Calculated properties

According to r²SCAN+rVV10, the reaction H(g) + H* → H2(g) (abstraction by a radical) at a surface Si atom on hydrogen-covered silicon (001)-2×1 surface with its in-plane lattice parameter changed by −3.0% (A = 2.22 nm² per surface cell) (remark: not checked against measurements) has a net reaction energy including product desorption, from separated reactants to separated products of -1.14 eV, a reaction energy ΔE, separated reactants → adsorbed products (before desorption) of -1.18 eV and an E_des of the gaseous product of 0.03 eV.
According to optB88-vdW//r²SCAN+rVV10, the reaction C5H9O2* → C5H9O* + O* at a full inhibitor layer of pivalic acid (bound by tBuCOOH → C5H9O2* + ½ H2; 3.8 per nm²) on clean ruthenium (0001) surface (A = 1.57 nm² per cell) (remark: r2SCAN+rVV10 missed its lab check on layers' densities and losses; the products may lie far above their lowest places) has a ΔE_rxn to the adsorbed products of 0.48 eV.
According to ωB97M-V//r²SCAN+rVV10, the reaction [C4H10O3P]H* + Hf(NMe2)4 → [C4H10O3P]Hf(NMe2)3* + HNMe2 (Hf(NMe2)4 = tetrakis(dimethylamido)hafnium) at a full inhibitor layer of butylphosphonic acid (bound by BuPO3H2 + OH* → PC4H10O3* + H2O; 4.5 per nm²), less one molecule per cell, on hydroxylated monoclinic ZrO2(-111), with 4.5 bridging OH per nm² (1.33 nm² cell) (remark: not checked against measurements; a chelated product may be lower; the reference layer relaxed to a lower form) has an adsorbed-product state energy with respect to the isolated reactants of -2.28 eV and a net reaction energy with reactants and products at infinite separation of -1.35 eV.
At the HSE06-D3(BJ)//r²SCAN+rVV10 level, the reaction [C4H9O3P]H* + Ru(EtCp)2 → [C4H9O3P]Ru(EtCp)* + EtCpH (Ru(EtCp)2 = bis(ethylcyclopentadienyl)ruthenium) at a full inhibitor layer of butylphosphonic acid (bound by BuPO3H2 + OH* → PC4H10O3* + H2O; 5.4 per nm²) on amorphous Al2O3 with 7.2×10¹⁴ OH/cm² (A = 1.11 nm² per cell) (remark: not checked against measurements; one patch of a glass that a learned potential made; the reference layer relaxed to a lower form; the slab has a lower form) shows an adsorbed-product state energy with respect to the isolated reactants of 2.78 eV.
According to RPBE//rev-vdW-DF2, the loss of one Cl atom from adsorbed CH3Cl to the Mo(111) surface, leaving CH3* and Cl* (remark: not checked against measurements) has an energy change of the surface reaction, each species adsorbed on its own of -2.04 eV.
At the optB88-vdW//rev-vdW-DF2 level, the surface reaction cyclo[CH2CH2CH2CH2CH2](ads) → cyclo[CH2CH2CH2CH2CH](ads) + H(ads) on Rh(211) (remark: not checked against measurements) shows an energy change of the surface reaction, each species adsorbed on its own of -0.25 eV.
At the HSE06-D3(BJ)//r²SCAN+rVV10 level, the reaction [C4H7O2]* + MoO2Cl2 → Cl* + [C4H7O2]MoO2Cl at a full inhibitor layer of butanoic acid (bound by nPrCOOH + NH2* → C4H7O2* + NH3; 4.3 per nm²) on amorphous Si3N4 with 4.3 NH2 and 4.3 NH per nm² (1.16 nm² cell) (remark: not checked against measurements; its edge-sharing tetrahedra may be unusually reactive; one patch of a glass that a learned potential made; other bonds change too; the slab has a lower form) shows a net reaction energy with reactants and products at infinite separation of 0.66 eV.
At the rev-vdW-DF2 on r²SCAN+rVV10 geometries level, the reaction Si-O + H2 → Si-H + H-O of one molecule with one Si-O bond in bridged organosilica glass (SiCOH) with 25% CH2 and 75% O bridges (simulated as Si32C16O48H32) (single typical site: bond length 1.63 Å, Si under attack with 4 O neighbors, departing O with 2 Si neighbors and a bond angle of 144°) (remark: the same calculation in r2SCAN+rVV10 missed its lab check on reaction energies; the glass is a bond-switching model) shows a Δ_rE relative to the infinitely separated molecule and glass, negative if exoergic of 1.49 eV.
At the HSE06-D3(BJ)//r²SCAN+rVV10 level, the reaction O-H* + TiCl4 → O-TiCl3* + HCl (first ligand exchange) on hydroxylated anatase TiO2(001), with 4.7 terminal OH per nm² (1.28 nm² cell) (remark: not checked against measurements) shows an energy of the separated products relative to the separated reactants, at the best site found of -0.62 eV.
According to rev-vdW-DF2, the reaction ZnF2* → ZnF* + F* on Ir(111) (remark: this method puts whole depositions too far uphill) has an energy change of the surface reaction, each species adsorbed on its own of 0.05 eV.
At the rev-vdW-DF2 level, the reaction SiHF* → SiF* + H* on Si-terminated IrSi(011) (axes b < a < c) (remark: not checked against measurements) shows an energy change of the surface reaction, each species adsorbed on its own of 0.08 eV.
At the r²SCAN+rVV10//rev-vdW-DF2 level, the reaction Ni(iPr-dad)2* → Ni(CH3CH(CH3)NCHCHNC(CH3)CH3)(iPr-dad)* + H* on Al/Ni-terminated NiAl(110) (iPr-dad: 1,4-diisopropyl-1,4-diazabutadiene) (remark: this method puts whole depositions too far uphill) shows an energy change of the surface reaction, each species adsorbed on its own of -1.49 eV.
At the HSE06-D3(BJ)//r²SCAN+rVV10 level, the reaction O-H* + BuCN → O-(BuCN·H)* (BuCN = pentanenitrile) on amorphous SiO2 with 4.1×10¹⁴ OH/cm² (A = 1.45 nm² per cell) (remark: not checked against measurements; one patch of a glass that a learned potential made; the slab has a lower form) shows an adsorbed-product state energy with respect to the isolated reactants of -0.51 eV.
According to rev-vdW-DF2//r²SCAN+rVV10, the reaction [C5H4N]* + HfCl4 → Cl* + [C5H4N]HfCl3* at a full inhibitor layer of pyridine (bound by pyridine → C5H4N* + H*; 3.8 per nm²), less one molecule per cell, on clean C54-TiSi2(001) (A = 1.57 nm² per cell) (remark: not checked against measurements; the slab has a lower form) has an adsorbed-product state energy with respect to the isolated reactants of 0.00 eV.
According to optB88-vdW//r²SCAN+rVV10, the reaction Hf(OtBu)4 → Hf(OtBu)3* + OtBu* (Hf(OtBu)4 = tetrakis(tert-butoxo)hafnium) at a full inhibitor layer of 3-hexyne (bound by hexyne → C6H9* + ½ H2; 2.7 per nm²) on clean copper (111) surface (A = 1.48 nm² per cell) (remark: not checked against measurements) has an adsorbed-product state energy with respect to the isolated reactants of 2.49 eV.
According to rev-vdW-DF2//r²SCAN+rVV10, the etch step *WBr + *Br → WBr2(g) (the W is an adatom, and takes Br from the terrace) on Br-covered W(110) (3.5 Br atoms per nm² on the terrace) (surface area of 1.13 nm² per cell) (remark: not checked against measurements; its electronic state is in doubt; the open-shell product is less sure) has a reaction energy to the separated products of 7.02 eV.
According to r²SCAN+rVV10//rev-vdW-DF2, the reaction Al(N(CH3)2)F2* → Al(N(CH3)2)F* + F* on Al/Co-terminated CoAl(110) (remark: this method puts whole depositions too far uphill; the slab's lower magnetic state isn't used) has an energy change of the surface reaction, each species adsorbed on its own of 0.60 eV.
According to ωB97M-V//r²SCAN+rVV10, the reaction C5H7O2* + H2O → Hacac + OH* at a full inhibitor layer of acetylacetone (enol) (bound by Hacac + OH* → C5H7O2* + H2O; 3.1 per nm²) on amorphous Ta2O5 with 4.7 OH per nm² (1.27 nm² cell) (remark: r2SCAN+rVV10 missed its lab check on layers' densities and losses; one patch of a glass that a learned potential made; the slab has a lower form) has an adsorbed-product state energy with respect to the isolated reactants of -0.38 eV, a net reaction energy with reactants and products at infinite separation of 1.25 eV, a ΔE, separated reactants → separated products, annealed surface of 1.07 eV and a product desorption energy of 1.63 eV.
According to optB88-vdW//rev-vdW-DF2, the surface reaction CH3N(C)CH2CN(CH)CH3_ads → CH3N(C)CH2CNCH3_ads + CH_ads over Ni(111) (remark: not checked against measurements) has an energy change of the surface reaction, each species adsorbed on its own of -0.84 eV.
According to r²SCAN+rVV10//rev-vdW-DF2, H loss from cyclic C(CHCH3)CHCHCHCH* to cyclic C(CHCH3)CCHCHCH* and adsorbed H on Si-terminated NiSi2(111) (remark: not checked against measurements) has an energy change of the surface reaction, each species adsorbed on its own of 0.42 eV.
At the rev-vdW-DF2 on r²SCAN+rVV10 geometries level, the reaction B-C + H2O → B-OH + H-C of one molecule with one B-C bond in amorphous SiBCN with 8 at.% H (Si28B24N54C8H10 model) (for one 1.59 Å bond between the attacked B (bound to 2 N, 1 C) and the leaving C (bound to 3 B, 1 Si, at 99°, 116° and 126° to the bond), selected for a low-energy transition state) (remark: the same calculation in r2SCAN+rVV10 missed its lab check on reaction energies; the glass is a bond-switching model; this glass's gap and easiest reactions may be those of defects) shows a Δ_rE relative to the infinitely separated molecule and glass, negative if exoergic of -1.61 eV.
At the r²SCAN+rVV10//rev-vdW-DF2 level, the reaction Ta(NH2)* → Ta* + NH2* on N-terminated ε-TaN(10-11) (remark: this method puts whole depositions too far uphill) shows an energy change of the surface reaction, each species adsorbed on its own of 0.25 eV.
At the rev-vdW-DF2//r²SCAN+rVV10 level, the reaction CBr4(g) → CBr3* + Br* (dissociative adsorption) at the two atoms of one dimer (bare As and bare As) on clean GaAs(001)-c(4×4)β surface (dimer located midway along its block, lateral cell area 1.28 nm²) (remark: not checked against measurements) shows a reaction energy with the separated reactants as the zero of energy, to the product of -0.45 eV.
According to HSE06-D3(BJ)//r²SCAN+rVV10, the reaction Cl* + H* → HCl(g) (recombinative desorption) at the two atoms of one dimer (Ge-Cl and Ge-H) on otherwise H-covered Si(001)-2×1, with its top three layers of Ge (A = 2.36 nm² per surface cell) (remark: not checked against measurements) has a reaction energy to the separated products of 2.08 eV, a ΔE(ads. products), pre-desorption reaction energy of 1.74 eV and an E_des of the gaseous product of 0.34 eV.
According to rev-vdW-DF2//r²SCAN+rVV10, the reaction O-H* + Ru(dmpd)2 → O-Ru(dmpd)* + Hdmpd (Ru(dmpd)2 = bis(2,4-dimethylpentadienyl)ruthenium) on Cu2O(100) with a bridging OH density of 5.6 nm⁻², as a model of the native oxide on Cu (A = 1.43 nm² per cell) (remark: not checked against measurements) has an adsorbed-product state energy with respect to the isolated reactants of -0.16 eV, a net reaction energy with reactants and products at infinite separation of 0.74 eV and a product desorption energy of 0.91 eV.
According to RPBE//rev-vdW-DF2, the reaction SiH3SiH2SiH2* → SiH3SiH2* + SiH2* on Si-terminated tetragonal WSi2(112) (remark: not checked against measurements) has an energy change of the surface reaction, each species adsorbed on its own of -0.47 eV.
According to rev-vdW-DF2//r²SCAN+rVV10, the reaction [C4H9S]* + MoOF4 → F* + [C4H9S]MoOF3* at a full inhibitor layer of butanethiol (bound by BuSH → C4H9S* + ½ H2; 5.6 per nm²) on bare TiN(100) (1.78 nm² cell) (remark: not checked against measurements; other bonds change too; the reference layer relaxed to a lower form) has a net reaction energy with reactants and products at infinite separation of 0.71 eV.
According to optB88-vdW//r²SCAN+rVV10, the reaction [C4H9S]* + Hf(NEtMe)4 → NEtMe* + [C4H9S]Hf(NEtMe)3 (Hf(NEtMe)4 = tetrakis(ethylmethylamido)hafnium) at a full inhibitor layer of butanethiol (bound by BuSH + OH* → C4H9S* + H2O; 3.3 per nm²) on amorphous HfO2 with 6.7×10¹⁴ OH/cm² (A = 1.19 nm² per cell) (remark: not checked against measurements; one patch of a glass that a learned potential made) has an adsorbed-product state energy with respect to the isolated reactants of -0.80 eV and a net reaction energy with reactants and products at infinite separation of 0.18 eV.
At the HSE06-D3(BJ)//r²SCAN+rVV10 level, the reaction [C4H9O3P]H* + MoO2Cl2 → [C4H9O3P]MoO2Cl* + HCl at a full inhibitor layer of butylphosphonic acid (bound by BuPO3H2 + OH* → PC4H10O3* + H2O; 3.4 per nm²) on amorphous MoO3 with 4.1 OH per nm² (a model of molybdenum's native oxide) (1.46 nm² cell) (remark: not checked against measurements; a chelated product may be lower; one patch of a glass that a learned potential made) shows an adsorbed-product state energy with respect to the isolated reactants of -0.58 eV and a net reaction energy with reactants and products at infinite separation of -0.30 eV.
At the RPBE//rev-vdW-DF2 level, the reaction AlFI3* → AlI3* + F* on Al/Ir-terminated IrAl(110) (remark: this method puts whole depositions too far uphill; a bond is so stretched that an adsorbate may be little more than its pieces) shows an energy change of the surface reaction, each species adsorbed on its own of 0.63 eV.
According to r²SCAN+rVV10, the etch step *AlBr2 + *Br → AlBr3(g) (the Al is an adatom, and takes Br from the terrace) on RuAl(110) with 4.0 Br per nm² on its terrace (1.00 nm² cell) (remark: not checked against measurements; its electronic state is in doubt; r2SCAN+rVV10's magnetism here may be an artefact) has a reaction energy with the adsorbed products as the final state of 0.04 eV and a desorption energy (E_des) of the gas-phase product of 2.86 eV.
At the r²SCAN+rVV10//rev-vdW-DF2 level, the formation of cyclo[C(CH)CCCHCH]* and H* from cyclo[C(CH)CCHCHCH]* on the Si termination of PtSi(011) (lattice constants b < a < c) (remark: not checked against measurements) shows an energy change of the surface reaction, each species adsorbed on its own of 0.50 eV.